Computed values

## pristine Si(100) with tilted dimers in a p(2×2) arrangement, Ge2H6 adsorbed, surface cell area 1.18 nm²
r2SCAN+rVV10 results
shortest distance from the molecule's H to the surface's Si: 1.76 Å
elongation of the molecule's most stretched Ge-H bond on adsorption: 6 %